First-principles data

| compound | case | theory | remark | result |
|---|---|---|---|---|
| interfacial diffusion of C at the Cu(111)/W(110) coincidence interface | 10:8 coincidence cell, rotation angle 5.3°, W strained by -0.3% and -2.3% | RPBE | the same calculation in r2SCAN missed its lab check; an idealized interface | migration activation energy Em of the C interstitial along [1̄01] 1.12 eV; migration activation energy Em of the C interstitial along [12̄1] 1.10 eV |
| C diffusion along the coincidence interface of Mo(110) with two sheets of graphene | matched at 16:22 surface cells, rotated by 6.2°, graphene strained by -0.1% and -2.6% | rev-vdW-DF2 | the same calculation in r2SCAN missed its lab check; an idealized interface; some host atoms leave their sites in the lowest form | migration activation energy Em of the C interstitial along [1̄11] 1.84 eV; migration activation energy Em of the C interstitial along [11̄2] 1.84 eV |